Calculated properties

Calculations on the reaction N2H4* → 2 NH2* on Mo(110) precovered with 7.1 F per nm² (1.12 nm² cell) with RPBE//rev-vdW-DF2 (remark: the layer rearranges into a higher form than its reference, and a lower one may exist; any barrier to entering the layer is left out) yield an apparent activation barrier, referenced to the gas-phase reactant of -0.35 eV. With RPBE//rev-vdW-DF2, we obtain for the reaction N2H4* → 2 NH2* on Ru(0001) precovered with 1.3 (EtCp) per nm² (1.59 nm² surface supercell) (remark: any barrier to entering the layer is left out) an apparent activation barrier, referenced to the gas-phase reactant of -0.06 eV. With r2SCAN+rVV10//rev-vdW-DF2, we obtain for the reaction Rh(C2H4)2(Cp)* → Rh(cyclo[CCHCHCHCH])(C2H4)2* + H* on Rh(111) precovered with 5.1 O per nm² (1.57 nm² surface supercell) (remark: the same calculation in rev-vdW-DF2 missed its lab check on clean surfaces' barriers; any barrier to entering the layer is left out; the slab's lower magnetic state isn't used) an apparent activation barrier, referenced to the gas-phase reactant of -1.14 eV.